DFT results

formula  symmetry  case  method  calculated bandgap energy [eV]  expt.
Ba2Pd4As3Sb  P-4m2  -  HSE  0.00  -
IrPd7  Fm-3m  -  mBEEF  0.00  -
PbGe6Se3Te4  R3m  -  HSE  0.68  -
Sn3S4SeTe  P3m1  -  rev-vdW-DF2  0.00  -
YGeTaO6  P-31c  in the YTiTaO6 lattice  r²SCAN  3.92  -
RbAuSe  Cmcm  +2% (001) biaxial strain  DFT-LDA  1.55  -
CH4N2Te  Pnma  -  TASK  3.76  -
MnS6F2  C2/m  antiferromagnetic order between adjacent (001) planes  BEEF-vdW  1.55  -
Mg2Cd2S3Se  R3m  on the lattice of Mg2Zn2S3Se  GGA-PBEsol  1.88  -
LuGeSi  Cmcm  -  HISS  0.00  -
Mo3Rh4Ni  Cmm2  -  vdW-DF-cx  0.00  -
Sr2CoGe  R3m  in the Sr2IrGe lattice  GGA-PBEsol  0.00  -
Pt2TiTeSe5  Cm  in the Pt2PdTeSe5 lattice  HSEsol  0.00  -
C6H22Br4N2Sn  P-1  in the C6H22Cl4N2Sn lattice  r²SCAN+D3(BJ)  4.51  -
Pb2HgS3  Immm  -  WC  0.00  -
HfSnS4  P2/m  -  PBEsol0  1.47  -
C4H10Se  P1  -  DFT-LDA  3.78  -
Be2Cd3Se2Te3  R3m  -  SCAN  0.92  -
MgCd2SnO4  Imm2  -  rev-vdW-DF2  0.00  -
LaBi  P4/mmm  under an applied pressure of 1.5 GPa  HSE  0.00  LaBi (NaCl type, Fm-3m) at ambient pressure: band gap = 0 eV (a metal, no gap)
Ti2N2S  Cmc21  under uniaxial strain of -1% in the [001] direction  HISS  2.49  -
NpAsS  P4/nmm  +1% (001) biaxial strain  DFT-LDA  0.00  -
ZnSiPSb  Cc  -  DSH  1.34  -
Ba4YSbO8  Cmmm  -  GGA-PBEsol  3.13  -